We ran rev-vdW-DF2 on the reaction CCHCCH2O* + O* → CCHCCHO* + OH* on Ru(10-11) (remark: this method missed its lab check) and found that its activation barrier with respect to the separately adsorbed reactants is 1.57 eV.